Simulation summary

| Formula | Space group | Case | Theory | Remark | Result |
|---|---|---|---|---|---|
| Mg3ZnO4 | No. 65 | - | DFT-LDA | - | calculated Eg (direct) 3.651 eV |
| KNaTaNbO6 | Pmmm | - | DFT (PBEsol) | - | volume 12.5 Å3/atom |
| In4GaNSb4 | No. 8 | - | rSCAN | - | DOS within ~0.2 eV of EF 0.083 states/eV per atom |
| BiSbGa2Te6 | - | sheet | WC | doubtful | E_vac − E_CBM 4.62 eV |